Calculations on GST124 (GeSb2Te4) in R3m with r2SCAN + spin-orbit coupling (remark: The undoped crystal's own electrons and holes change the coefficient by 10 μV/K or more up to 10¹⁹ per cm³ at 300 K, up to 10²⁰ at 600 K and up to 10²⁰ at 900 K, and the second set's often at heavier doping and lower temperature too. Those values hang on the overlap, and on giving electrons and holes the same relaxation time. r2SCAN can close a real gap. HSE06 gives these bands no gap) yield a undoped Seebeck coefficient (300 K) of 46 μV/K, a undoped Seebeck coefficient (600 K) of 42 μV/K and a undoped Seebeck coefficient (900 K) of 25 μV/K.
Calculations on Ag3CrO4F in P-43m with r2SCAN + spin-orbit coupling (remark: The undoped crystal's own electrons and holes change the coefficient by 10 μV/K or more up to 10¹⁸ per cm³ at 900 K, and the second set's often at heavier doping and lower temperature too. Those values hang on the gap, and on giving electrons and holes the same relaxation time. r2SCAN usually makes a gap too narrow. HSE06 gives these bands a gap of 2.45 eV) yield a undoped Seebeck coefficient (900 K) of 252 μV/K.